r²SCAN on r²SCAN+rVV10 geometries gives a surface Ta atom (bonded to 10 Ta, and to Al of the adsorbate; level with the adsorbate-free surface's top heavy atom; one of 2 alike) beside the adsorbed product of the step AlMe2* → AlMe* + Me* (earlier: AlMe3 monomer dissociates at its bond to Me) on bare Ta(110) (coverage 0.81 per nm²) (remark: the product may have lower forms) a Ta Bader charge (ground state) of -0.27 e, a Q_Bader of Ta (final state, incl. core-hole charge) of -1.11 e and a range of initial-state Ta 4f7/2 core-level shifts among like atoms (max − min) of 0.34 eV. r²SCAN on r²SCAN+rVV10 geometries predicts that a surface Ta atom (bonded to H and 3 N; level with the adsorbate-free surface's top heavy atom; one of 2 alike) beside reacted hexafluoroacetylacetone (enol) (split into C5HF6O2 (on Ta) and H (on Ta)) on bare θ-TaN(0001), ending in Ta (surface coverage 1.12 nm⁻²) (remark: the surface is metastable, as it has a lower form; other products may be lower) has a Ta Bader charge (ground state) of 1.00 e, a Q_Bader of Ta (final state, incl. core-hole charge) of 0.30 e and a range of initial-state Ta 4f7/2 core-level shifts among like atoms (max − min) of 0.05 eV. r2SCAN predicts that interstitial Ta diffusion in titanium aluminum nitride (TiAlN2) (space group I41/amd) (chemically ordered alloy) has a Bader charge on Ta in the most stable configuration of 1.85 e, a magnetic moment of the tantalum atom in the minimum-energy configuration of 0 μB, a defect-induced volume change upon relaxation, lowest-energy state of 25.2 Å³, a d_min(Ta-N) in the lowest-energy configuration of 2.10 Å and a d_min(Ta-Ti) in the lowest-energy configuration of 2.61 Å.